DFT results

In2AlPSb2 (Imm2) was studied in PBEsol, where its lattice parameter a equals 4.337 Å, its b-axis lattice constant equals 4.380 Å, its cell parameter along the c axis equals 18.41 Å, its theoretical density equals 5.045 g/cm³, its average nearest-neighbor distance ⟨d<sub>NN</sub>⟩ equals 2.619 Å and its shortest interatomic contact equals 2.468 Å. Ru2SnSeS2 (Pc) was studied in PBEsol, where its lattice parameter a equals 6.128 Å, its b-axis lattice constant equals 6.022 Å, its cell parameter along the c axis equals 6.117 Å, its theoretical density equals 7.374 g/cm³, its average nearest-neighbor distance ⟨d<sub>NN</sub>⟩ equals 2.357 Å and its angle β between the conventional lattice vectors a and c equals 112.2 deg. The point defect Ni<sub>Al</sub> in rhombohedral aluminium fluoride (1 out of 8) was studied in PBEsol, where its lattice parameter a equals 4.895 Å, its cell parameter along the c axis equals 12.56 Å, its average bond length at the dopant site (6 nearest neighbors) equals 1.865 Å and its relative variation of the volume per atom equals -1.677 %. Within PBE, TaCu (R-3m) is found to have a lattice parameter a of 2.801 Å, a cell parameter along the c axis of 13.88 Å, a theoretical density of 12.91 g/cm³, an average nearest-neighbor distance ⟨d<sub>NN</sub>⟩ of 2.801 Å and a shortest interatomic contact of 2.801 Å.